Computed values

At the r2SCAN meta-GGA level, a Ga atom (bonded to 4 O; 3.72 Å from the defect) at an O vacancy (charge +2; the missing O was bonded to 2 In and 2 Zn; nearest metals In at 2.4 Å, Zn at 2.4 Å, In at 2.4 Å, Zn at 2.5 Å and Zn at 3.2 Å) in a-InGaZnO4 (cooling rate 270 K/ps) (remark: not checked against measurements; a learned potential made the glass; without the cell's charged background, about 0.2 eV higher per unit of positive charge; with the core hole its sign may differ) shows an initial-state Ga 1s binding-energy shift (relative to its element's mean in the defect-free film) of -0.05 eV and an initial-state Ga 1s binding-energy shift (relative to the same atom without the defect) of 0.16 eV.